According to GGA-PBEsol, RhGe2 (Fm-3m) (on the lattice of RhSn2) has a frequency of the lowest Γ-point optical mode (negative values denote imaginary frequencies) of 78.97 cm-1. At the GGA-PBEsol level, NiAu2In (P4/mmm) shows a frequency of the lowest Γ-point optical mode (negative values denote imaginary frequencies) of 59.70 cm-1, a ρ$_{ph}$(300 K) in the ab plane of 14.74 μΩ-cm, a phonon-limited resistivity along the c axis at 300 K of 20.44 μΩ-cm, an electron-phonon interaction constant lambda of 0.375 and a mean free path l$_e$ of conduction electrons at 300 K of 6.142 nm. According to PET-MAD-S 1.6 (machine-learned potential), Ag$_5$Pd (R32) (on the lattice of Ag5In) has a frequency of the lowest Γ-point optical mode (negative values denote imaginary frequencies) of 61.42 cm-1. According to GGA-PBEsol, Co2PdSn4 (R-3m) (+0.75% biaxial strain in the (0001) plane) has a frequency of the lowest Γ-point optical mode (negative values denote imaginary frequencies) of 91.53 cm-1. At the r²SCAN level, Ga$_3$NPAs (Imm2) (on the lattice of Al3NPAs) shows a frequency of the lowest Γ-point optical mode (negative values denote imaginary frequencies) of 79.33 cm-1. According to r²SCAN, Na$_2$LaYSe$_4$ (P2/m) has a frequency of the lowest Γ-point optical mode (negative values denote imaginary frequencies) of 62.77 cm-1, a direction-averaged optical dielectric constant of 5.343 and a long-wavelength index of refraction (isotropic average) of 2.311. At the GGA-PBEsol level, Ag$_2$ZrTeO$_6$ (R3) shows a frequency of the lowest Γ-point optical mode (negative values denote imaginary frequencies) of 68.44 cm-1. At the r²SCAN level, ordered Sc$_{0.5}$Al$_{0.5}$N (R3m) (+3% biaxial strain in the (0001) plane, other dimensions held) shows a frequency of the lowest Γ-point optical mode (negative values denote imaginary frequencies) of 186.1 cm-1. At the GGA-PBEsol level, LiSmS2 (R-3m) (+3.38% shear strain between [0001] and [11-20]) shows a frequency of the lowest Γ-point optical mode (negative values denote imaginary frequencies) of 140.9 cm-1. According to r²SCAN, BaPdGa (P$\bar{6}$m2) has a frequency of the lowest Γ-point optical mode (negative values denote imaginary frequencies) of 71.25 cm-1, a ρ$_{ph}$(300 K) in the ab plane of 38.41 μΩ-cm, a phonon-limited resistivity along the c axis at 300 K of 70.08 μΩ-cm, an electron-phonon interaction constant lambda of 0.719 and a mean free path l$_e$ of conduction electrons at 300 K of 3.886 nm. At the GGA-PBEsol level, Ag$_2$Al (I4/mmm) shows a frequency of the lowest Γ-point optical mode (negative values denote imaginary frequencies) of 128.1 cm-1. According to GGA-PBEsol, Bi2O2Se (I4/mmm) has a frequency of the lowest Γ-point optical mode (negative values denote imaginary frequencies) of 52.67 cm-1. At the GGA-PBEsol level, Si$_5$C$_3$ (R3m) (+2% uniaxial strain along [0001]) shows a frequency of the lowest Γ-point optical mode (negative values denote imaginary frequencies) of 84.60 cm-1. At the HSE level, Ti$_2$AgAl$_3$ (Cmmm) (+0.75% biaxial strain in the (010) plane) shows a frequency of the lowest Γ-point optical mode (negative values denote imaginary frequencies) of 112.3 cm-1. At the r²SCAN level, Hf3NbCN3 (Pm-3m) shows a frequency of the lowest Γ-point optical mode (negative values denote imaginary frequencies) of 143.1 cm-1. At the r2SCAN+D3(BJ) level, beryllium sulfide (BeS) (P4/nmm) shows a frequency of the lowest Γ-point optical mode (negative values denote imaginary frequencies) of 252.8 cm-1, a mean κ$_{lat}$ (T = 300 K) of 50.73 W/(m K), a basal-plane (⊥ c) lattice thermal conductivity at T = 300 K of 74.46 W/(m K), a lattice contribution to the c-axis thermal conductivity at 300 K of 3.270 W/(m K) and an average κ$_L$ at 300 K (isotopically pure) of 51.95 W/(m K).